DFT results

Compound; Symmetry; Method; Result
monoclinic Tl₃InSe₂; #12; r2SCAN+rVV10; "nearest-neighbour bond length d(In–Se) 2.81 Å; nearest-neighbour bond length d(Tl–Se) 2.98 Å"
MgPd2Zn2; P4/mbm; r2SCAN; "nearest-neighbour bond length d(Pd–Zn) 2.53 Å; nearest-neighbour bond length d(Mg–Zn) 2.86 Å"
orthorhombic In₄Ga₂Bi; #65; r2SCAN; "shortest Ga–Ga bond length 2.61 Å; nearest-neighbour bond length d(In–Ga) 2.81 Å; nearest-neighbour bond length d(In–Bi) 3.33 Å"
hexagonal TbPt₂In; #194; r2SCAN; "nearest-neighbour bond length d(Pt–In) 2.75 Å; nearest-neighbour bond length d(Tb–Pt) 2.99 Å"
orthorhombic NbCoP₂; #62; r2SCAN; "nearest-neighbour bond length d(Co–P) 2.20 Å; nearest-neighbour bond length d(Nb–P) 2.52 Å"
BaEr2Se4; Pnma; r2SCAN+rVV10; "nearest-neighbour bond length d(Er–Se) 2.79 Å; nearest-neighbour bond length d(Ba–Se) 3.29 Å"
La7Sb; Fm-3m; r2SCAN; "shortest La–La bond length 3.61 Å; nearest-neighbour bond length d(La–Sb) 3.61 Å"
NASICON-type PbTi₄(PO₄)₆; -; r2SCAN; "nearest-neighbour bond length d(P–O) 1.53 Å; nearest-neighbour bond length d(Ti–O) 1.88 Å; nearest-neighbour bond length d(Pb–O) 2.58 Å"
Sc4NiPd2; R-3m; r2SCAN; "nearest-neighbour bond length d(Sc–Pd) 2.75 Å; nearest-neighbour bond length d(Sc–Ni) 2.78 Å"
monoclinic K₂Ba₂O₃; #12; r2SCAN+rVV10; "nearest-neighbour bond length d(Ba–O) 2.52 Å; nearest-neighbour bond length d(K–O) 2.69 Å"
trigonal HfPd₃Zn₂; #164; r2SCAN; "nearest-neighbour bond length d(Pd–Zn) 2.56 Å; nearest-neighbour bond length d(Hf–Pd) 2.70 Å"
Sr3Ag4Si2; C2/m; r2SCAN; "nearest-neighbour bond length d(Ag–Si) 2.50 Å; nearest-neighbour bond length d(Sr–Ag) 3.28 Å"
triclinic C₂₆H₂₀B₂F₈N₈Pd; #2; r2SCAN+rVV10; "nearest-neighbour bond length d(C–H) 1.08 Å; shortest N–N bond length 1.30 Å; nearest-neighbour bond length d(C–N) 1.34 Å; nearest-neighbour bond length d(B–F) 1.39 Å; nearest-neighbour bond length d(Pd–N) 2.00 Å"
tetragonal NbMnRh₆; #123; r2SCAN; "shortest Rh–Rh bond length 2.70 Å; nearest-neighbour bond length d(Mn–Rh) 2.71 Å; nearest-neighbour bond length d(Nb–Rh) 2.72 Å"
cubic Cs₂YCuBr₆; #225; r2SCAN+rVV10; "nearest-neighbour bond length d(Cu–Br) 2.66 Å; nearest-neighbour bond length d(Y–Br) 2.78 Å; nearest-neighbour bond length d(Cs–Br) 3.84 Å"
monoclinic Au₂ZnSb; #12; r2SCAN; "nearest-neighbour bond length d(Au–Zn) 2.64 Å; nearest-neighbour bond length d(Au–Sb) 2.88 Å"
tetragonal Mn₂Rh₉Zn; #123; r2SCAN; "nearest-neighbour bond length d(Mn–Rh) 2.67 Å; shortest Rh–Rh bond length 2.68 Å; nearest-neighbour bond length d(Rh–Zn) 2.69 Å"
orthorhombic CeErSe₃; #63; r2SCAN+rVV10; "nearest-neighbour bond length d(Er–Se) 2.74 Å; nearest-neighbour bond length d(Ce–Se) 2.93 Å"
hexagonal LaFe₂Al₃; #191; r2SCAN; "nearest-neighbour bond length d(Fe–Al) 2.58 Å; nearest-neighbour bond length d(La–Fe) 3.19 Å"
tetragonal La₂Sc₂Ga₂O; #139; r2SCAN; "nearest-neighbour bond length d(Sc–O) 2.20 Å; nearest-neighbour bond length d(La–O) 2.73 Å; nearest-neighbour bond length d(Sc–Ga) 2.96 Å"
ScCu4Si2; P42/mnm; r2SCAN; "nearest-neighbour bond length d(Cu–Si) 2.36 Å; nearest-neighbour bond length d(Sc–Si) 2.83 Å"
tetragonal HfPdPt₆; #123; r2SCAN; "nearest-neighbour bond length d(Hf–Pt) 2.80 Å; nearest-neighbour bond length d(Pd–Pt) 2.80 Å; shortest Pt–Pt bond length 2.80 Å"
Ba2Pd4PtSb3; P-4m2; r2SCAN; "nearest-neighbour bond length d(Pd–Sb) 2.68 Å; nearest-neighbour bond length d(Pd–Pt) 2.70 Å; nearest-neighbour bond length d(Ba–Pt) 3.50 Å"
monoclinic Y₂IrSi₂; #12; r2SCAN; "nearest-neighbour bond length d(Ir–Si) 2.41 Å; nearest-neighbour bond length d(Y–Si) 2.88 Å"